First-principles data

Crystal	Case	Theory	Remark	Initial-state In 1s core-level shift (CLS) from the mean In binding energy in the defect-free film [eV]	Initial-state contribution to the In 1s binding energy shift, referenced to the same atom with no defect present [eV]
amorphous phase of In-Ga-Zn-O with 3:1:1 cation stoichiometry	In atom (bonded to 6 O; 3.76 Å from the defect) (the lower in shift of 2 such) at an O vacancy holding two H (charge 0; as two H on metals; the missing O was bonded to 4 In; nearest metals In at 2.1 Å, In at 2.2 Å, In at 2.4 Å, In at 2.6 Å and In at 3.8 Å)	r²SCAN	not checked against measurements; a learned potential made the glass; the structure isn't a minimum in HSE06; with the core hole its sign may differ	-0.14	-0.12
amorphous InGaZnO4 of low density (5.53 g/cm³)	In atom (bonded to 5 O; 2.97 Å from the defect) at an O vacancy with one H 2.5 Å away (charge -1; as H on metal; the missing O was bonded to 4 In; the metals nearest to the vacant site are In at 1.9 Å, In at 2.0 Å, In at 2.5 Å, In at 2.7 Å and Ga at 3.6 Å)	r²SCAN	not checked against measurements; a learned potential made the glass; metals trap two of the electrons, and in HSE06 such forms are almost never as stable as charge +1; includes a lasting rearrangement of the glass; without the cell's charged background, about 0.2 eV higher per unit of positive charge; with the core hole its sign may differ	-0.40	-0.32
amorphous phase of In-Ga-Zn-O with 3:2:1 cation stoichiometry	In atom (bonded to 6 O; 3.77 Å from the defect) at an O vacancy holding one H (charge -1; as H on metal; the missing O was bonded to 1 In, 1 Ga and 2 Zn; nearest metals Ga at 1.8 Å, Zn at 1.8 Å, In at 2.4 Å, Zn at 2.4 Å and Ga at 2.6 Å)	r²SCAN	not checked against measurements; a learned potential made the glass; it may ionize in a larger cell; metals trap two of the electrons, and in HSE06 such forms are almost never as stable as charge +1; without the cell's charged background, about 0.2 eV higher per unit of positive charge; with the core hole its sign may differ	0.17	-0.16
amorphous In-Ga oxide (In:Ga = 2:1)	In atom (bonded to 6 O; 2.78 Å from the defect) at interstitial H (charge +1; as a hydroxyl; nearest metals In at 2.6 Å, In at 2.8 Å, In at 2.8 Å, Ga at 3.3 Å and In at 3.6 Å)	r²SCAN	not checked against measurements; a learned potential made the glass; without the cell's charged background, about 0.2 eV higher per unit of positive charge; with the core hole its sign may differ	0.61	0.02
amorphous In2O3 (a-In2O3)	In atom (with a share of the trapped electrons; neighbours O at 2.14, 2.20, 2.20, 2.28 and 2.30 Å; nearest metal In at 3.14 Å; 2.22 Å from the defect) at an O vacancy (charge 0; the missing O was bonded to 4 In; nearest metals In at 2.0 Å, In at 2.2 Å, In at 2.5 Å, In at 2.5 Å and In at 3.4 Å)	r²SCAN	not checked against measurements; a learned potential made the glass; it may ionize in a larger cell; with the core hole its sign may differ	0.22	0.12
non-crystalline In-Zn oxide of metal composition In:Zn = 5:1	In atom (bonded to 5 O; 2.80 Å from the defect) at interstitial H (charge -1; as a hydroxyl; nearest metals In at 2.6 Å, In at 2.8 Å, In at 2.8 Å, In at 2.8 Å and In at 2.8 Å)	r²SCAN	not checked against measurements; a learned potential made the glass; it may ionize in a larger cell; metals trap two of the electrons, and in HSE06 such forms are almost never as stable as charge +1; includes a lasting rearrangement of the glass; without the cell's charged background, about 0.2 eV higher per unit of positive charge; with the core hole its sign may differ	-0.04	0.08
amorphous phase of In-Ga-Zn-O with 10:1:1 cation stoichiometry	In atom (bonded to 5 O; to 6 O without the defect; 2.24 Å from the defect) at an O vacancy with one H 2.7 Å away (charge -1; as H on metal; the missing O was bonded to 3 In; the metals nearest to the vacant site are Ga at 1.6 Å, In at 2.1 Å, In at 2.1 Å, In at 2.2 Å and In at 3.9 Å)	r²SCAN	not checked against measurements; a learned potential made the glass; it may ionize in a larger cell; metals trap two of the electrons, and in HSE06 such forms are almost never as stable as charge +1; without the cell's charged background, about 0.2 eV higher per unit of positive charge; with the core hole its sign may differ	0.12	0.36
amorphous In-Zn oxide (In:Zn = 1:5)	In atom (bonded to 5 O; 2.87 Å from the defect) at an O vacancy holding one H (charge +1; as H on metal; the missing O was bonded to 2 In and 2 Zn; nearest metals Zn at 2.0 Å, Zn at 2.0 Å, In at 2.2 Å, In at 2.9 Å and Zn at 3.2 Å)	r²SCAN	not checked against measurements; a learned potential made the glass; without the cell's charged background, about 0.2 eV higher per unit of positive charge; with the core hole its sign may differ	0.40	0.08
non-crystalline In-Zn oxide of metal composition In:Zn = 2:1	In atom (neighbours O at 2.03, 2.09, 2.13, 2.29 and 2.35 Å; nearest metal In at 3.13 Å; 2.31 Å from the defect) at an O vacancy (charge +2; the missing O was bonded to 3 In; nearest metals In at 2.0 Å, In at 2.3 Å, Zn at 3.3 Å, In at 3.3 Å and In at 3.6 Å)	r²SCAN	not checked against measurements; a learned potential made the glass; the structure isn't a minimum in HSE06; includes a lasting rearrangement of the glass; without the cell's charged background, about 0.2 eV higher per unit of positive charge; with the core hole its sign may differ	0.26	0.50
non-crystalline In-Ga oxide of metal composition In:Ga = 3:1	In atom (bonded to 5 O; to 6 O without the defect; 2.16 Å from the defect) at an O vacancy (charge 0; the missing O was bonded to 4 In; nearest metals In at 1.5 Å, In at 2.2 Å, In at 2.2 Å, In at 2.5 Å and In at 3.7 Å)	r²SCAN	not checked against measurements; a learned potential made the glass; with the core hole its sign may differ	0.60	0.51
non-crystalline In-Ga oxide of metal composition In:Ga = 1:2	In atom (with a share of the trapped electrons; neighbours O at 2.12, 2.18, 2.20 and 2.26 Å; nearest metal In at 2.92 Å; 3.71 Å from the defect) at interstitial H (charge -1; as a hydroxyl; nearest metals In at 2.5 Å, In at 2.5 Å, In at 2.5 Å, Ga at 2.9 Å and Ga at 3.1 Å)	r²SCAN	not checked against measurements; a learned potential made the glass; metals trap two of the electrons, and in HSE06 such forms are almost never as stable as charge +1; includes a lasting rearrangement of the glass; without the cell's charged background, about 0.2 eV higher per unit of positive charge; with the core hole its sign may differ	0.28	0.41
amorphous In-Ga-Zn oxide (In:Ga:Zn = 4:1:1)	In atom (bonded to 6 O; 3.90 Å from the defect) at an O vacancy holding one H (charge +1; as H on metal; the missing O was bonded to 4 In; nearest metals In at 2.1 Å, In at 2.3 Å, In at 2.5 Å, In at 2.6 Å and Ga at 3.3 Å)	r²SCAN	not checked against measurements; a learned potential made the glass; without the cell's charged background, about 0.2 eV higher per unit of positive charge; with the core hole its sign may differ	0.42	0.17